We ran PET-MAD-S 1.6+D3(BJ) (machine-learned potential) on SrCu2Te2 [I4/mmm] (remark: doubtful: the cell is unstable against strain in DFT) and found that its B0 is 54 GPa.

We ran r2SCAN on BeCdZn2O4 [R3m] and found that its frequency of the lowest Γ-point optical mode (negative values denote imaginary frequencies) is 32.85 1/cm.

When MgCd₂ZnSe₄ (magnesium cadmium zinc selenide) [R3m] is calculated with r2SCAN, the formation energy per atom is -0.9 eV atom⁻¹.

We ran HSE06 on Rb₄Li₂BiSb (rubidium lithium bismuth antimonide) [Amm2] (-3% uniaxial deformation along [001]) and found that its distance from Sb to its farthest first-shell neighbor is 2.662 Å and its ⟨ε⊥⟩ is 0.962 %.

We ran r2SCAN on CdZn₄S₅ (cadmium zinc sulfide) [R3m] (using the CdZn₄Se₅ cell parameters) (remark: without LO-TO splitting) and found that its highest Γ-point phonon frequency is 289 1/cm.

We ran PET-OMat-S (machine-learned potential) on the Ir-Rh compound IrRh₇ [Fm3̄m] and found that its B0 is 255 GPa.

When CsCuC₂ (cesium copper carbide) [P4/mmm] is calculated with PBEsol, the atomic volume is 28 A^3/atom.

We ran optPBE-vdW on Zn₆TiO₈ (zinc titanium oxide) [Fm3̄m] and found that its atomic volume is 11 A^3/atom.

When CsPbInCl6 [P312] is calculated with MACE-MPA-0 (machine-learned potential), the Voigt–Reuss–Hill shear modulus is 3.89 GPa, the Young's modulus (Voigt–Reuss–Hill average) is 10.27 GPa, the elastic stiffness constant C11 is 20.56 GPa, the elastic stiffness constant C12 is 12.77 GPa, the elastic stiffness constant C13 is 5.42 GPa and the elastic stiffness constant C33 is 9.04 GPa.

We ran HSE06 on the Mn-Ir compound MnIr₇ [Fm3̄m] (remark: not the ground state; doubtful) and found that its formation energy per atom is -0.1 eV atom⁻¹.

When La3AuIn2 [P4/mmm] is calculated with HSE06, the formation energy per atom is -0.7 eV atom⁻¹.

When Zr₂TiSb (zirconium titanium antimonide) [P4/mmm] is calculated with SevenNet-l3i5 (machine-learned potential), the frequency of the lowest Γ-point optical mode (negative values denote imaginary frequencies) is 46.32 1/cm.

We ran PET-MAD-S 1.6 (machine-learned potential) on MoW₃GeSi₇ [P4mm] and found that its elastic stiffness constant C44 is 181.3 GPa, its ν (Hill average) is 0.163, its longitudinal sound velocity vl (polycrystalline) is 6.705 km s⁻¹, its transverse elastic wave velocity in the polycrystal is 4.255 km s⁻¹ and its θD from the mean sound velocity is 584.8 K.

We ran GAM on RbGaH₄ (rubidium gallium hydride) [F4̄3m] (using the CsGaH₄ cell parameters) (remark: without LO-TO splitting) and found that its highest Γ-point phonon frequency is 1731 1/cm.

We ran MGGAC on Na₂Rb₂SeTe [P4mm] and found that its effective mass of electrons is 0.30 m_e.

We ran MS1 on BeHg₄Te₅ (beryllium mercury telluride) [I4̄] and found that its formation energy per atom is -0.3 eV atom⁻¹.